{"formula": "Pd3Te4", "sg": "C2/m", "case": "N at an interstitial site (N_i)", "xc": "DFT (r2SCAN)", "E_bind (single N interstitial) [eV]": -2.87, "volume change on inserting one N atom [Å^3]": 9.3, "change in the cell's net magnetic moment due to a single nitrogen interstitial [μ_B]": 0.00}
{"formula": "Y18Cu6ZrSi5S42", "sg": "R3", "xc": "r2SCANh", "calculated electronic band gap [eV]": 2.77}